Calculated properties

At the PBEsol level, rhombohedral La2Rh3Au (space group R-3m, no. 166) shows a wavenumber of the lowest-lying optical phonon at the Brillouin zone centre (negative if imaginary) of 51.68 1/cm, an e-ph resistivity at 300 K (I ∥ ab) of 42.99 micro-ohm cm, a phonon contribution to the c-axis resistivity at 300 K of 42.55 micro-ohm cm, a λe-ph of 0.466 and an electron mean free path (EMFP) at 300 K of 3.539 nm.